ferroelectric Pca2_1 Hf₀.₅Zr₀.₅O₂(001) film sandwiched between Ti-terminated TiN(111) electrodes under short-circuit conditions, 8 cation planes thick, ordered alloy, rock-salt TiN strained to fit the film, abrupt single-domain model, polarization counted from cubic fluorite, with 1/2 H added for each outermost cation at its top interface, at the bottom electrode by TASK on r2SCAN+rVV10 geometries (remark: the same calculation in r2SCAN+rVV10 missed its lab check; includes any change in the interface's bonding) -> ΔΦB for electrons (P away from electrode − P toward electrode) 0.71 eV
TiN/Al₀.₆₇Sc₀.₃₃N/TiN stack in short circuit ((0001)-oriented wurtzite film, Ti-terminated (111) electrodes), 8 cation planes thick, ordered alloy with zigzag chains of the rarer cation, rock-salt TiN strained to fit the film, abrupt single-domain model, with Ru in place of the metal of the electrode's first plane at its top interface, at the top electrode by PBEsol on r2SCAN+rVV10 geometries (remark: the same calculation in r2SCAN+rVV10 missed its lab check; the electrode is strained by up to 5.6%; an electrode reconstructed; includes any change in the interface's bonding) -> ΔΦB for electrons (P away from electrode − P toward electrode) -0.08 eV
wurtzite-phase Al₀.₆₇Sc₀.₃₃N(0001) layer between two molybdenum (110) contacts held at the same potential, 8 cation planes thick, ordered alloy with zigzag chains of the rarer cation, bcc Mo strained to fit the film, single domain, with Ti in place of the metal of the electrode's first plane at its top interface, at the top electrode by TASK on r2SCAN+rVV10 geometries (remark: the same calculation in r2SCAN+rVV10 missed its lab check; an interface reacted; includes any change in the interface's bonding) -> ΔΦB for electrons (P away from electrode − P toward electrode) -0.45 eV